Pt5PbSi (#123)
functional: r²SCAN with the coupling to phonons
r2SCAN Sommerfeld coefficient: 3.13 mJ/(mol K²)

ZnInGaO4 (#160)
functional: r²SCAN, for one domain at 0 K
magnitude of d33 along [001]: 4.3 pC/N